Relaxed structures from a DFT study of the reaction Si-H + CH3OH → Si-OCH3 + H2 of one molecule with one Si-H bond in hydrogenated amorphous silicon carbide (SiC:H) with 42% H (modelled as Si40C44H60)

They can include metastable forms, forms that only their symmetry keeps from distorting, and reference structures, such as a clean host or a free molecule. Many lattices were held, and may come from another functional. Learned potentials proposed many of the starting structures, and made any amorphous part.

A cell of the film after the reaction, with the volatile product taken out (45 C, 62 H, 1 O and 40 Si atoms), relaxed in r2SCAN+rVV10:
148
Lattice="10.943 0.0954 0.0464 0.0958 11.2304 -0.11 0.0471 -0.1086 11.5707" pbc="T T T"
C 7.755 3.917 0.004
Si 8.26 5.707 -0.015
H 0.603 7.407 -0.019
H 2.95 1.042 0.087
C 6.701 6.71 0.137
H 5.488 11.009 0.172
Si 3.878 4.306 0.32
H 10.156 9.815 0.283
C 10.903 10.573 0.508
Si 1.553 9.56 0.65
Si 2.933 6.862 0.776
C 1.278 7.718 0.784
C 8.087 9.16 0.792
H 7.01 9.36 0.83
H 2.644 3.788 0.984
H 10.474 5.906 1.021
C 4.378 8.027 1.095
H 8.605 10.014 1.231
C 6.877 1.764 1.432
C 9.46 5.858 1.433
H 8.3 8.281 1.395
H 10.633 11.114 1.421
H 5.934 1.208 1.525
Si 6.79 3.677 1.629
C 5.195 4.769 1.625
H 0.219 2.796 1.74
Si 5.689 6.691 1.67
H 0.804 7.44 1.727
C 10.063 2.919 1.751
H 2.842 5.923 1.931
H 2.913 11.178 1.909
H 9.313 6.802 1.955
C 2.49 10.19 2.129
H 9.702 2.009 2.247
H 7.496 1.379 2.259
H 4.712 4.463 2.561
Si 3.801 8.96 2.59
Si 9.438 4.449 2.667
H 10.158 8.43 2.741
H 7.56 7.579 2.98
H 1.812 10.328 2.98
H 4.596 1.048 3.32
C 7.668 4.189 3.252
C 6.599 7.153 3.311
H 3.083 7.849 3.316
H 9.237 0.063 3.775
H 10.371 4.734 3.796
C 10.352 8.108 3.768
H 7.691 3.283 3.886
H 4.515 5.559 3.935
H 10.157 7.041 3.863
H 0.486 8.16 3.901
C 4.935 9.637 3.86
H 2.082 1.384 4.047
H 11.016 10.885 3.962
H 5.213 2.72 4.243
Si 6.909 5.611 4.307
Si 5.032 0.179 4.44
H 7.462 0.407 4.364
C 10.027 10.938 4.434
Si 6.133 8.466 4.636
C 5.081 5.338 4.85
H 2.545 3.651 5.005
Si 9.526 9.234 4.99
C 6.712 0.591 5.14
H 9.136 5.795 5.197
H 2.404 8.999 5.224
H 2.815 6.642 5.321
H 6.773 1.651 5.398
Si 4.863 3.588 5.386
Si 3.809 9.47 5.4
Si 2.417 1.354 5.502
H 9.736 2.214 5.534
C 7.693 9.091 5.472
C 8.176 5.942 5.713
C 3.76 0.103 5.839
H 0.895 5.751 5.769
C 3.026 3.144 5.872
Si 10.066 0.844 6.014
H 0.177 4.162 6.001
Si 4.117 6.452 6.026
H 1.25 10.77 6.007
C 4.927 8.12 6.183
C 0.965 0.588 6.423
C 0.707 4.972 6.517
Si 7.325 10.711 6.466
Si 8.31 7.701 6.628
C 6.15 3.636 6.747
C 10.009 8.631 6.712
H 10.942 8.066 6.77
Si 7.816 4.542 6.993
H 6.387 2.636 7.118
Si 2.302 4.295 7.241
H 9.866 3.058 7.256
H 10.976 5.47 7.328
C 8.854 0.247 7.41
H 5.22 1.598 7.438
Si 4.439 0.371 7.528
C 3.692 5.536 7.611
C 5.892 10.369 7.771
C 9.006 3.283 7.893
Si 5.649 8.466 7.918
H 1.236 7.078 7.955
H 2.704 9.392 7.979
Si 5.008 4.271 8.109
Si 9.832 9.958 8.089
Si 1.285 0.612 8.251
C 7.378 7.759 8.278
H 0.429 1.742 8.659
H 9.451 3.889 8.69
Si 8.579 1.629 8.77
Si 7.609 5.94 8.765
C 3.127 0.839 8.851
C 2.032 3.655 9
C 1.562 7.296 8.975
C 0.435 10.421 8.967
H 1.107 3.123 9.192
Si 3.281 6.544 9.164
Si 1.783 9.141 9.156
Si 3.622 2.681 9.268
C 6.148 4.897 9.417
C 4.738 7.731 9.44
Si 8.107 9.177 9.482
Si 6.465 10.907 9.456
H 1.989 4.556 9.622
C 6.921 1.518 9.68
H 9.884 5.297 9.679
H 0.839 6.834 9.653
C 9.085 6.001 9.917
H 9.517 7.003 9.904
Si 6.411 3.265 10.326
Si 5.421 6.23 10.439
C 9.442 1.442 10.525
Si 3.369 0.023 10.553
Si 10.893 0.309 10.697
C 2.654 9.592 10.704
H 1.134 1.112 10.791
C 5.186 10.548 10.765
C 4.646 2.852 10.87
C 3.634 5.757 10.894
Si 4.379 8.847 10.935
H 10.539 3.948 10.96
O 8.619 8.78 11.041
Si 7.756 1.082 11.335
H 7.749 10.876 11.382
H 4.652 1.958 11.499
Si 9.553 3.002 11.537
H 6.964 7.632 11.463

A cell of the film with the gas or its products, at a minimum along the reaction's path (45 C, 64 H, 1 O and 40 Si atoms), relaxed in r2SCAN+rVV10:
150
Lattice="10.943 0.0954 0.0464 0.0958 11.2304 -0.11 0.0471 -0.1086 11.5707" pbc="T T T"
H 4.795 2.193 0.02
H 0.833 7.384 0.023
Si 9.648 3.141 0.078
C 7.947 4.017 0.072
Si 8.482 5.801 0.065
H 7.288 7.973 0.108
H 7.978 10.94 0.138
H 3.169 1.137 0.203
C 6.992 6.921 0.22
Si 4.119 4.454 0.321
H 5.706 11.051 0.256
H 10.156 9.743 0.455
C 10.948 10.486 0.599
Si 1.679 9.569 0.721
H 2.793 3.999 0.762
Si 3.171 6.942 0.828
C 1.484 7.722 0.834
H 10.691 5.923 1.133
C 4.581 8.136 1.163
H 5.972 1.395 1.469
C 6.968 1.86 1.494
C 9.668 5.903 1.524
H 10.715 11.06 1.507
C 5.42 4.924 1.634
Si 6.956 3.78 1.68
Si 5.921 6.823 1.718
H 1.008 7.429 1.773
C 10.024 2.878 1.888
H 0.111 2.473 1.977
H 1.807 2.55 2.016
H 3.102 5.99 1.972
H 9.521 6.858 2.028
H 2.998 11.234 1.956
C 2.606 10.237 2.198
H 9.41 2.084 2.325
H 7.441 1.408 2.378
H 1.665 4.278 2.427
H 4.906 4.637 2.554
Si 3.972 9.051 2.654
C 1.978 3.299 2.796
Si 9.572 4.492 2.759
H 10.259 8.547 2.75
H 7.768 7.676 3.039
O 3.36 3.368 3.078
H 1.949 10.361 3.067
H 3.69 2.466 3.228
C 7.803 4.277 3.322
H 4.76 1.125 3.431
C 6.802 7.257 3.376
H 3.275 7.926 3.379
H 1.378 3.052 3.681
C 10.509 8.244 3.771
H 9.466 0.221 3.852
H 10.508 4.746 3.891
H 10.325 7.176 3.894
H 0.648 8.305 3.853
C 5.098 9.734 3.933
H 7.815 3.369 3.954
H 4.69 5.579 4.003
H 0.288 10.92 4.007
H 2.315 1.327 4.226
H 7.647 0.488 4.431
H 5.461 2.768 4.398
Si 7.08 5.7 4.37
C 10.238 11.072 4.516
Si 5.216 0.258 4.553
Si 6.323 8.566 4.69
C 5.267 5.407 4.921
Si 9.719 9.357 5.027
C 6.906 0.677 5.215
H 2.765 3.701 5.171
H 9.323 5.854 5.221
H 2.584 9.088 5.313
H 3.002 6.726 5.399
H 6.973 1.735 5.475
Si 5.068 3.665 5.497
C 7.89 9.189 5.521
Si 3.995 9.543 5.487
H 9.96 2.345 5.639
Si 2.632 1.409 5.673
H 1.11 5.783 5.841
C 8.377 6.008 5.76
C 3.971 0.161 5.97
C 3.245 3.195 6.032
Si 10.269 0.965 6.108
H 0.393 4.202 6.125
Si 4.312 6.53 6.087
C 5.125 8.2 6.238
H 1.423 10.864 6.169
Si 7.532 10.799 6.536
C 1.153 0.691 6.569
C 0.922 5.03 6.615
Si 8.524 7.774 6.643
H 0.22 8.069 6.728
C 10.221 8.719 6.731
C 6.366 3.723 6.849
Si 8.039 4.61 7.066
H 6.594 2.72 7.219
H 10.102 3.137 7.441
Si 2.518 4.377 7.364
H 0.246 5.458 7.363
C 9.059 0.341 7.472
Si 4.648 0.448 7.647
H 5.419 1.683 7.556
C 3.913 5.628 7.684
C 6.109 10.446 7.841
C 9.201 3.344 8.026
H 1.487 7.19 7.994
Si 5.861 8.554 7.957
H 2.904 9.515 8.067
Si 10.035 10.043 8.116
Si 5.232 4.378 8.204
C 7.589 7.819 8.277
Si 1.473 0.705 8.395
H 9.591 3.956 8.847
Si 7.852 6.021 8.827
Si 8.772 1.673 8.879
H 0.641 1.829 8.864
C 3.326 0.929 8.965
C 1.797 7.391 9.023
C 2.252 3.764 9.128
C 0.612 10.487 9.056
Si 3.527 6.661 9.219
Si 1.983 9.232 9.235
H 1.324 3.239 9.33
Si 3.839 2.777 9.357
Si 8.314 9.207 9.439
C 6.386 5.007 9.507
C 4.966 7.864 9.485
Si 6.665 10.955 9.533
H 1.074 6.9 9.68
C 7.125 1.541 9.798
H 2.233 4.661 9.756
H 10.126 5.382 9.772
C 9.322 6.086 9.999
H 9.753 7.09 9.977
Si 6.633 3.343 10.406
Si 5.699 6.404 10.5
C 9.605 1.465 10.646
Si 3.565 0.111 10.663
Si 0.073 0.19 10.776
H 8.788 8.705 10.751
C 2.828 9.682 10.803
C 5.384 10.625 10.845
C 4.874 2.954 10.932
C 3.914 5.91 10.927
H 1.283 1.028 11.046
Si 4.573 8.943 11.009
H 10.754 3.942 11.136
Si 7.931 1.048 11.476

A cell of the film with the gas or its products, at a minimum along the reaction's path (45 C, 64 H, 1 O and 40 Si atoms), relaxed in r2SCAN+rVV10:
150
Lattice="10.943 0.0954 0.0464 0.0958 11.2304 -0.11 0.0471 -0.1086 11.5707" pbc="T T T"
H 4.812 2.152 0.031
Si 8.476 5.778 0.05
H 0.833 7.345 0.023
Si 9.676 3.13 0.057
C 7.962 3.987 0.068
H 7.27 7.938 0.108
H 7.985 10.905 0.107
H 3.159 1.11 0.184
C 6.981 6.883 0.214
H 5.7 11.038 0.239
Si 4.102 4.408 0.33
H 10.154 9.708 0.432
C 10.946 10.451 0.582
Si 1.676 9.537 0.71
H 2.778 3.934 0.802
Si 3.178 6.916 0.813
C 1.487 7.688 0.83
H 10.681 5.926 1.109
C 4.583 8.11 1.149
C 7.035 1.823 1.5
C 9.658 5.912 1.503
H 10.709 11.022 1.49
H 6.073 1.297 1.567
C 5.415 4.872 1.636
Si 6.967 3.742 1.671
Si 5.912 6.782 1.714
H 1.018 7.396 1.772
H 0.324 2.72 1.867
C 10.179 2.938 1.857
H 2.995 11.201 1.947
H 3.14 5.973 1.954
H 9.509 6.875 1.989
C 2.601 10.204 2.189
H 9.735 2.06 2.343
H 1.481 4.452 2.328
H 7.603 1.435 2.361
H 4.916 4.572 2.562
Si 3.969 9.019 2.641
Si 9.577 4.506 2.739
H 10.275 8.531 2.742
H 7.755 7.643 3.03
H 3.009 2.575 3.056
O 3.175 3.53 3.118
H 1.943 10.327 3.057
C 1.933 4.196 3.295
C 7.814 4.244 3.305
H 4.74 1.114 3.406
C 6.791 7.221 3.37
H 3.274 7.888 3.363
H 9.444 0.189 3.843
H 2.122 5.128 3.841
C 10.509 8.219 3.764
H 7.843 3.339 3.939
H 1.231 3.579 3.866
H 10.449 4.812 3.904
H 10.32 7.151 3.876
H 0.647 8.277 3.861
C 5.091 9.705 3.918
H 4.69 5.549 3.998
H 0.271 10.894 3.99
H 2.236 1.427 4.206
H 7.625 0.448 4.408
H 5.417 2.73 4.384
Si 7.078 5.664 4.362
Si 5.197 0.241 4.518
C 10.222 11.044 4.504
Si 6.311 8.536 4.679
C 5.261 5.371 4.919
Si 9.709 9.328 5.016
C 6.889 0.647 5.194
H 2.765 3.685 5.235
H 9.317 5.83 5.216
H 2.572 9.052 5.29
H 6.965 1.706 5.445
H 2.992 6.682 5.402
Si 5.059 3.626 5.495
C 7.879 9.16 5.508
Si 3.98 9.518 5.464
H 9.948 2.32 5.624
Si 2.61 1.408 5.66
C 8.37 5.98 5.753
C 3.941 0.142 5.932
H 1.082 5.802 5.934
Si 10.255 0.939 6.095
C 3.249 3.163 6.073
H 0.387 4.199 6.139
Si 4.308 6.495 6.087
H 1.414 10.843 6.146
C 5.108 8.173 6.227
Si 7.516 10.774 6.519
C 1.139 0.667 6.551
Si 8.512 7.747 6.632
C 0.912 5.006 6.666
H 0.207 8.041 6.72
C 10.208 8.691 6.721
C 6.364 3.69 6.843
Si 8.034 4.582 7.059
H 6.599 2.687 7.212
H 10.097 3.109 7.427
Si 2.518 4.345 7.394
H 0.237 5.388 7.44
C 9.047 0.315 7.461
H 5.4 1.656 7.522
Si 4.627 0.423 7.615
C 3.913 5.596 7.688
C 6.089 10.423 7.822
Si 5.846 8.527 7.946
C 9.2 3.32 8.017
H 1.483 7.155 7.989
H 2.901 9.48 8.054
Si 10.025 10.015 8.104
Si 5.232 4.341 8.203
C 7.574 7.793 8.264
Si 1.465 0.677 8.378
H 0.634 1.803 8.844
H 9.597 3.933 8.835
Si 7.842 5.996 8.816
C 3.318 0.898 8.948
Si 8.773 1.65 8.87
C 1.792 7.359 9.019
C 0.607 10.456 9.039
C 2.256 3.729 9.155
Si 3.522 6.629 9.218
Si 1.979 9.201 9.223
H 1.332 3.196 9.349
Si 3.843 2.739 9.362
Si 8.297 9.183 9.424
C 6.386 4.973 9.505
C 4.96 7.831 9.482
Si 6.653 10.935 9.514
H 1.068 6.872 9.676
C 7.128 1.515 9.792
H 2.233 4.619 9.791
H 10.12 5.373 9.755
C 9.312 6.071 9.984
H 9.736 7.078 9.966
Si 6.637 3.313 10.407
Si 5.692 6.366 10.495
Si 3.558 0.081 10.648
C 9.616 1.442 10.64
H 8.757 8.684 10.742
Si 0.077 0.158 10.761
C 2.824 9.651 10.791
C 5.379 10.603 10.831
C 4.877 2.914 10.941
C 3.908 5.865 10.923
H 1.29 0.99 11.024
Si 4.574 8.918 11
H 10.742 3.94 11.054
Si 7.947 1.017 11.462

A cell of the film with the gas or its products, at a minimum along the reaction's path (45 C, 64 H, 1 O and 40 Si atoms), relaxed in r2SCAN+rVV10:
150
Lattice="10.943 0.0954 0.0464 0.0958 11.2304 -0.11 0.0471 -0.1086 11.5707" pbc="T T T"
C 7.85 4.069 0.017
Si 8.349 5.867 -0.013
H 0.713 7.431 0.044
H 7.12 8.012 0.009
H 7.857 10.976 0.116
H 3.03 1.161 0.193
C 6.846 6.961 0.161
H 5.575 11.065 0.26
Si 3.998 4.466 0.353
H 10.02 9.769 0.497
C 10.811 10.516 0.633
Si 1.549 9.604 0.746
Si 3.039 6.961 0.849
C 1.36 7.757 0.862
H 2.737 3.973 0.984
H 10.561 6.044 1.004
C 4.451 8.154 1.165
C 9.547 6.049 1.419
H 5.953 1.419 1.506
C 6.931 1.919 1.475
H 10.589 11.089 1.544
H 0.409 3.302 1.575
Si 6.898 3.838 1.642
C 5.345 4.977 1.608
C 10.27 3.207 1.696
Si 5.819 6.876 1.687
H 0.879 7.458 1.795
H 9.404 7.033 1.865
H 2.974 6.011 1.998
H 2.807 0.031 2.06
H 4.312 2.659 2.139
H 10.161 2.247 2.204
C 2.493 10.276 2.205
H 7.441 1.492 2.35
H 4.921 4.755 2.583
Si 9.527 4.653 2.668
Si 3.825 9.053 2.662
H 10.179 8.566 2.804
H 7.66 7.713 3.046
C 3.911 2.851 3.133
H 3.409 3.824 3.138
H 1.843 10.421 3.076
H 4.743 0.803 3.18
H 3.167 2.087 3.337
C 7.754 4.372 3.251
H 3.066 7.941 3.345
C 6.686 7.294 3.356
H 8.741 1.894 3.511
H 10.448 4.932 3.812
C 10.38 8.196 3.813
H 9.452 0.101 3.871
H 7.747 3.483 3.893
H 10.147 7.134 3.868
H 0.52 8.204 3.936
H 4.531 5.711 3.994
C 4.943 9.672 3.963
H 9.133 2.106 4.1
O 4.995 2.802 4.069
H 0.249 10.794 4.13
H 1.875 1.416 4.29
Si 6.96 5.737 4.329
H 7.523 0.41 4.428
Si 5.094 0.227 4.477
C 10.177 10.986 4.583
Si 6.181 8.554 4.708
C 5.111 5.468 4.897
Si 9.599 9.302 5.076
C 6.769 0.639 5.188
H 2.479 3.731 5.154
H 9.177 5.865 5.225
H 2.43 9.096 5.344
H 6.833 1.711 5.385
Si 4.825 3.731 5.441
H 2.848 6.747 5.4
C 7.753 9.179 5.535
Si 3.843 9.557 5.487
Si 2.417 1.429 5.677
H 9.928 2.293 5.711
C 8.222 6.016 5.748
C 3.811 0.209 5.896
H 0.912 5.867 5.905
C 3.015 3.247 6
H 0.197 4.279 6.139
Si 4.157 6.563 6.096
Si 10.169 0.894 6.159
H 1.342 10.819 6.25
C 4.973 8.216 6.266
Si 7.384 10.794 6.534
C 1.029 0.637 6.639
C 0.726 5.09 6.656
Si 8.359 7.768 6.665
C 6.159 3.712 6.756
H 10.994 8.107 6.847
C 10.064 8.676 6.788
Si 7.842 4.605 7.019
H 6.382 2.707 7.123
H 9.911 3.158 7.404
Si 2.327 4.409 7.365
C 8.914 0.32 7.488
H 10.995 5.59 7.464
Si 4.486 0.464 7.605
H 5.262 1.695 7.552
C 3.741 5.638 7.682
C 5.944 10.464 7.836
C 9.006 3.347 7.99
H 1.312 7.195 8.03
Si 5.691 8.57 7.971
H 2.741 9.508 8.085
Si 9.882 10.025 8.15
Si 5.056 4.371 8.17
C 7.405 7.829 8.284
Si 1.33 0.693 8.443
H 9.383 3.976 8.805
Si 7.661 6.022 8.78
Si 8.627 1.676 8.865
H 0.494 1.823 8.889
C 3.187 0.933 8.964
C 2.096 3.768 9.124
C 1.632 7.391 9.057
C 0.455 10.476 9.094
Si 3.358 6.661 9.231
H 1.174 3.233 9.323
Si 1.829 9.232 9.264
Si 3.686 2.783 9.353
Si 8.144 9.212 9.45
C 6.214 5.003 9.474
C 4.792 7.869 9.495
Si 6.51 10.976 9.528
H 9.964 5.424 9.681
H 0.911 6.903 9.719
C 6.989 1.556 9.797
H 2.065 4.659 9.76
H 9.579 7.133 9.836
C 9.159 6.126 9.902
Si 6.499 3.36 10.389
Si 5.533 6.403 10.482
C 9.488 1.496 10.635
Si 3.43 0.122 10.666
Si 10.878 0.298 10.843
H 10.569 4.015 10.796
H 8.625 8.728 10.766
C 2.687 9.699 10.817
C 4.733 2.971 10.935
C 3.748 5.902 10.944
C 5.246 10.638 10.852
H 1.155 1.03 11.048
Si 4.428 8.958 11.019
Si 7.831 1.086 11.461
Si 9.629 3.131 11.524
H 4.726 2.078 11.563

A cell of the film after the reaction, with the volatile product taken out (45 C, 62 H, 1 O and 40 Si atoms), relaxed in r2SCAN+rVV10:
148
Lattice="10.943 0.0954 0.0464 0.0958 11.2304 -0.11 0.0471 -0.1086 11.5707" pbc="T T T"
H 4.694 2.182 0.004
Si 9.577 3.194 0.019
C 7.856 4.048 0.041
Si 8.365 5.841 0.009
H 0.726 7.404 0.036
H 7.154 8.001 0.016
H 7.853 10.958 0.106
H 3.027 1.161 0.177
C 6.87 6.952 0.171
H 5.567 11.087 0.246
Si 4.01 4.463 0.358
H 10.024 9.749 0.464
C 10.812 10.497 0.607
Si 1.551 9.592 0.728
Si 3.054 6.958 0.847
C 1.37 7.743 0.852
H 2.745 3.979 0.987
H 10.581 5.992 1.032
C 4.464 8.154 1.161
C 9.566 5.996 1.444
C 6.973 1.894 1.508
H 10.582 11.069 1.515
H 6.03 1.344 1.633
C 5.36 4.969 1.619
Si 6.905 3.814 1.667
Si 5.834 6.87 1.69
H 0.318 2.959 1.772
C 10.161 3.067 1.802
H 0.89 7.45 1.787
H 9.432 6.974 1.906
H 2.994 6.011 1.997
H 2.795 0.026 2.051
H 4.322 2.668 2.137
C 2.487 10.268 2.192
H 9.822 2.165 2.328
H 7.583 1.54 2.354
H 4.924 4.763 2.591
Si 9.532 4.608 2.704
H 10.133 8.599 2.749
Si 3.824 9.05 2.654
C 3.919 2.86 3.13
H 3.421 3.836 3.139
H 7.671 7.699 3.055
H 1.832 10.405 3.062
H 4.708 0.796 3.177
H 3.169 2.099 3.33
C 7.767 4.32 3.291
H 3.064 7.934 3.332
C 6.699 7.273 3.362
H 10.473 4.904 3.826
C 10.363 8.267 3.766
H 9.327 0.236 3.853
H 7.799 3.408 3.913
H 10.159 7.2 3.861
H 0.502 8.307 3.865
H 4.553 5.707 4.002
C 4.938 9.665 3.959
H 0.148 10.929 4.018
O 5 2.799 4.07
H 1.888 1.429 4.267
Si 6.975 5.715 4.346
H 7.502 0.476 4.41
Si 5.077 0.224 4.471
C 10.094 11.085 4.521
Si 6.178 8.549 4.704
C 5.127 5.461 4.908
Si 9.571 9.37 5.026
C 6.747 0.662 5.181
H 2.497 3.745 5.159
H 9.196 5.866 5.221
H 2.427 9.077 5.341
H 6.78 1.731 5.402
Si 4.838 3.725 5.446
H 2.861 6.734 5.402
C 7.743 9.198 5.52
Si 3.837 9.549 5.483
H 9.827 2.357 5.642
Si 2.411 1.441 5.661
C 8.245 6.022 5.75
C 3.792 0.202 5.889
H 0.926 5.87 5.914
C 3.027 3.248 6.002
Si 10.118 0.974 6.114
H 0.21 4.282 6.145
Si 4.169 6.557 6.101
H 1.27 10.872 6.196
C 4.978 8.214 6.263
Si 7.374 10.812 6.521
C 0.987 0.693 6.604
Si 8.38 7.789 6.641
C 0.739 5.091 6.663
C 10.075 8.731 6.731
C 6.178 3.714 6.763
H 11.019 8.181 6.774
Si 7.864 4.613 7.026
H 6.406 2.712 7.137
H 9.931 3.166 7.424
Si 2.342 4.409 7.371
C 8.903 0.352 7.468
H 5.251 1.698 7.522
H 11.009 5.59 7.473
Si 4.477 0.465 7.592
C 3.758 5.635 7.687
C 5.942 10.47 7.826
C 9.024 3.357 8.005
H 1.333 7.192 8.014
Si 5.706 8.57 7.965
H 2.754 9.514 8.066
Si 9.886 10.056 8.112
Si 5.075 4.371 8.178
C 7.431 7.834 8.269
Si 1.319 0.712 8.414
H 9.398 3.981 8.824
Si 7.686 6.028 8.787
C 3.18 0.938 8.948
Si 8.63 1.685 8.868
H 0.491 1.835 8.89
C 1.649 7.394 9.042
C 2.108 3.771 9.131
C 0.463 10.486 9.064
Si 3.376 6.663 9.231
Si 1.838 9.237 9.241
H 1.186 3.237 9.334
Si 3.697 2.783 9.356
Si 8.16 9.225 9.425
C 6.237 5.002 9.481
C 4.815 7.867 9.494
Si 6.512 10.982 9.517
H 9.984 5.411 9.7
H 0.925 6.911 9.702
C 6.993 1.558 9.8
H 2.081 4.664 9.765
C 9.178 6.111 9.926
H 9.599 7.119 9.88
Si 6.51 3.356 10.401
Si 5.554 6.402 10.486
Si 3.425 0.122 10.65
C 9.489 1.487 10.635
H 8.646 8.736 10.738
Si 10.882 0.29 10.825
C 2.691 9.695 10.801
C 5.245 10.645 10.839
C 4.743 2.966 10.943
C 3.768 5.901 10.945
H 1.156 1.021 11.04
H 10.615 3.991 10.954
Si 4.438 8.96 11.013
Si 7.831 1.07 11.464

A cell of the film with the gas or its products, at a minimum along the reaction's path (45 C, 64 H, 1 O and 40 Si atoms), relaxed in r2SCAN+rVV10:
150
Lattice="11.4474 0.0899 0.2457 0.0923 10.924 -0.1013 0.2457 -0.1011 11.2469" pbc="T T T"
C 1.983 2.479 0.103
Si 3.11 0.965 0.291
C 3.533 5.302 0.388
H 6.33 9.422 0.352
H 2.879 9.515 0.6
C 2.201 10.38 0.556
Si 5.261 5.83 0.916
H 5.402 0.473 1.001
C 10.637 2.027 1.016
H 7.412 2.682 1.029
C 9.54 4.985 0.983
H 2.09 7.495 1.023
C 8.655 8.043 0.975
Si 10.514 8.646 1.019
H 5.054 7.278 1.066
H 10.551 5.366 1.177
H 3.068 5.207 1.375
H 11.21 7.406 1.411
Si 9.621 0.517 1.549
C 4.553 0.962 1.498
Si 0.767 2.636 1.577
H 5.478 3.644 1.728
H 4.887 1.938 1.851
H 0.655 4.043 2.042
H 9.094 4.78 1.97
H 1.402 6.177 1.992
C 1.911 7.149 2.04
H 7.126 9.942 2.18
C 10.9 10.094 2.223
Si 1.286 10.564 2.168
C 5.671 4.572 2.289
H 4.318 0.353 2.377
H 7.316 1.018 2.382
H 6.756 4.566 2.464
H 1.241 7.855 2.528
H 5.478 8.019 2.614
O 3.162 7.079 2.702
Si 7.755 8.695 2.655
C 8.313 1.085 2.83
C 1.308 1.432 2.845
H 6.522 6.639 2.8
H 8.536 2.151 2.948
H 3.365 9.522 2.967
H 2.368 1.605 3.08
C 6.316 7.633 3.198
C 2.428 9.779 3.468
H 8.691 6.132 3.617
H 3.007 6.878 3.637
H 10.795 7.854 3.566
H 3.387 4.865 3.707
H 0.787 1.552 3.798
H 4.539 1.895 3.937
Si 4.789 4.418 3.938
Si 10.522 9.273 3.887
H 7.949 3.475 4.034
H 2.12 8.88 3.995
H 10.705 4.345 4.112
H 0.853 6.832 4.139
C 8.712 9.322 4.198
H 2.652 10.54 4.225
Si 8.327 0.348 4.576
H 10.615 1.381 4.59
H 5.15 9.813 4.605
C 4.67 2.678 4.69
C 8.804 6.205 4.708
Si 5.621 7.296 4.906
H 4.212 7.786 5.034
C 7.775 3.443 5.115
C 0.475 6.476 5.092
Si 10.504 5.387 5.173
C 5.632 5.481 5.24
H 0.96 9.892 5.222
C 9.884 1.281 5.397
H 2.083 2.021 5.409
Si 8.48 7.897 5.473
Si 6.243 2.435 5.645
Si 7.463 5.205 5.572
H 1.255 5.9 5.593
C 11.388 9.604 5.57
H 2.744 5.03 5.689
C 6.805 0.643 5.775
Si 5.914 9.918 5.88
Si 3.292 2.62 6.029
Si 9.273 2.937 6.114
C 6.722 8.142 6.148
H 8.256 9.876 6.3
C 3.125 4.412 6.502
Si 11.396 7.958 6.496
Si 10.444 10.877 6.554
C 10.316 4.485 6.812
Si 4.874 4.902 6.884
C 9.622 7.668 6.991
C 8.794 10.317 7.125
H 0.918 2.692 7.292
C 5.823 3.292 7.314
H 4.366 8.802 7.327
H 2.497 4.553 7.381
C 4.875 9.768 7.409
Si 7.601 0.829 7.48
C 7.676 5.594 7.455
H 4.105 10.515 7.545
H 1.738 6.869 7.552
C 3.497 1.776 7.745
C 8.537 2.44 7.675
H 2.974 0.823 7.826
Si 9.426 5.973 7.793
Si 6.634 7.18 7.845
C 1.012 7.659 7.778
H 4.069 6.952 8.014
H 1.604 8.564 7.972
Si 7.372 3.865 8.132
Si 11.52 3.85 8.12
C 4.967 6.331 8.13
Si 8.937 8.896 8.233
H 0.472 0.549 8.261
H 2.845 2.458 8.319
H 0.913 4.899 8.303
C 10.878 0.326 8.406
Si 5.174 2.091 8.61
Si 9.748 1.77 8.891
C 6.522 0.707 9.01
Si 5.942 9.866 8.955
C 7.322 8.522 9.13
H 2.213 10.021 9.093
H 4.916 5.928 9.151
H 2.829 4.189 9.36
C 9.987 6.271 9.643
C 10.897 2.982 9.73
Si 11.638 7.344 9.677
Si 10.268 10.015 9.67
H 10.481 5.316 9.892
H 5.031 9.598 10.097
H 3.901 0.637 10.178
H 6.7 6.291 10.184
H 1.148 6.396 10.196
Si 8.027 1.09 10.256
C 5.126 3.001 10.251
Si 6.86 3.87 10.347
Si 1.374 10.206 10.31
Si 0.617 1.676 10.494
Si 3.422 3.701 10.631
C 11.488 8.98 10.594
H 5.309 2.206 10.982
C 7.011 5.626 11.002
Si 7.907 9.036 11.013
C 9.018 10.615 11.039
C 8.014 2.691 11.241
H 3.283 6.048 11.153
Si 8.833 6.223 11.317
Si 9.852 3.224 11.365
